Simulation summary

Within phonons alone in r²SCAN, at 300 K, Ti2CdN (P63/mmc) (spin-orbit: if heavy) is found to have a ρph(300 K) from r2SCAN with any SOC correction of 22.18 uOhm cm and a r2SCAN electron mean free path at 300 K, including any spin-orbit correction of 7.4 nm.
Within phonons alone in r²SCAN, at 300 K, Sr2Pd2Cd (Immm) (spin-orbit: if heavy) is found to have a ρph(300 K) from r2SCAN with any SOC correction of 11.60 uOhm cm and a r2SCAN electron mean free path at 300 K, including any spin-orbit correction of 14.4 nm.